Simulation summary

We ran sX-LDA on B-Nb2O5 (space group C2/c) and found that its computed direct gap Eg,dir is 4.071 eV. In experiments on Nb2O5 (orthorhombic, Pbam), the band gap is 3.5 eV.

We ran optB88-vdW on Al4CuNi (space group No. 156) (ε_biax = -2% in the (10-10) plane) and found that its computed Eg is 0.00 eV.

We ran TPSS on InB3N4 (space group Amm2) (+1.5% biaxial strain in the (010) plane) and found that its average volume per atom is 10.1 A^3/atom.

When Ba2AgAuIn (space group Pmmm) is calculated with DFT (r2SCAN), the ΔEf is -0.56 eV per atom.

We ran HISS on Bi2BaO6 (space group No. 162) and found that its computed direct gap Eg,dir is 3.482 eV. Experiment gives it an optical gap of 1.93 eV (diffuse reflectance).

We ran SevenNet-l3i5 (machine-learned potential) on PbRb2Se2O8 (space group No. 166) and found that its elastic tensor component C44 is 14.34 GPa, its Poisson's ratio (Voigt–Reuss–Hill average) is 0.321, its longitudinal acoustic velocity (polycrystalline average) is 3.219 km s⁻¹, its transverse wave speed cT in a polycrystalline solid is 1.652 km s⁻¹ and its ΘD (elastic) is 212.7 K.

We ran AM05 on V2ZrN (space group No. 129) and found that its N(E) within ~0.2 eV of EF is 0.799 states/eV per atom.

When Sn5S2SeTe2 (space group No. 166) (+1.6% (0001) biaxial strain, out-of-plane dimension fixed) is calculated with DFT (r2SCAN), the mean nearest-neighbor separation is 3.036 Å, the shortest center-to-vertex distance in the Sn coordination polyhedron is 2.969 Å and the longest Sn bond length in the first coordination shell is 3.184 Å.

When VHfSe2Te2 (space group No. 156) (at 1.5 GPa) is calculated with DFT (r2SCAN), the N(E) within ~0.2 eV of EF is 0.493 states/eV per atom, the spin polarization P close to the Fermi level is 67.73 % and the maximum local spin moment is 1.608 Bohr magnetons.

When SrRuO3 (space group P63mc) (at 15 GPa) is calculated with DFT (r2SCAN), the N(E) within ~0.2 eV of EF is 0.672 states/eV per atom.

We ran MACE-MPA-0 (machine-learned potential) on Mg2ZnAl (space group P21/m) (P21/m order with 0% unlike pairs) and found that its relative energy E_rel (reference: Amm2 ordering) is 7.894 meV per atom.

When Ti2SiMoC4 (space group No. 156) (ε_biax = -2% in the (0001) plane) is calculated with DFT (PBEsol), the N(E) within ~0.4 eV of EF is 0.368 states/eV per atom, the energy relative to the unstrained structure is 9.839 meV per atom and the average in-plane stress (tensile positive) is -6.638 GPa.

When SnTi2Cd2O8 (space group No. 12) is calculated with DFT (r2SCAN), the average volume per atom is 12.6 A^3/atom.

When Bi2La (space group No. 62) is calculated with DFT (PBEsol), the ΔEf is -0.77 eV per atom.

When PdCo2TiSi5 (space group No. 156) is calculated with PET-OMat-S (machine-learned potential) (remark: without LO-TO splitting), the highest phonon wavenumber at q = 0 (without LO–TO splitting) is 356 cm⁻¹.

When CuFe2Nb3 (space group No. 123) is calculated with DFT-LDA, the computed Eg is 0.00 eV.

When Ni5PdCo3Fe3 (space group No. 25) (at 16 GPa) is calculated with PBEsol+DMFT, the computed Eg is 0.00 eV.

When BiHgSrNa (space group No. 216) (ε_biax = -4.5% in the (001) plane) is calculated with hybrid DFT (HSE06), the mass density is 7.407 g/cc, the mean nearest-neighbor separation is 3.362 Å, the shortest center-to-vertex distance in the Hg coordination polyhedron is 3.362 Å, the longest Hg bond length in the first coordination shell is 3.362 Å and the strain perpendicular to the (001) plane is 2.809 %.

We ran hybrid DFT (HSE06) on AgGaSe2 (silver selenogallate) (space group No. 39) (remark: doubtful: it includes the strain energy of another functional's geometry) and found that its ΔEf is -0.53 eV per atom. Experiment gives AgGaSe2 (I-42d) a formation enthalpy of -0.6203 eV/atom (298 K, EMF).

When SnSrS2 (space group No. 166) is calculated with PET-OMAD-S (machine-learned potential), the isotropic shear modulus μ (Hill approximation) is 29.88 GPa, the modulus of elasticity (Hill average) is 75.84 GPa, the ΔE (vs. Amm2 phase) is 40.51 meV per atom, the Poisson's ratio (Voigt–Reuss–Hill average) is 0.269, the longitudinal acoustic velocity (polycrystalline average) is 4.638 km s⁻¹ and the transverse wave speed cT in a polycrystalline solid is 2.607 km s⁻¹.

When W3Ta5N6 (space group No. 12) is calculated with DFT (PBEsol), the average volume per atom is 11.3 A^3/atom.

We ran SevenNet-0 (machine-learned potential) on CoW4Nb5 (space group No. 123) (ε_biax = -1.5% in the (100) plane) (remark: not the ground state) and found that its average volume per atom is 16.5 A^3/atom.

We ran DFT (r2SCAN) on IrRu (space group No. 164) and found that its average volume per atom is 13.9 A^3/atom.

When In4Zr4TiHf (space group No. 83) is calculated with DFT (r2SCAN) (remark: doubtful), the c-axis lattice parameter is 3.930 Å.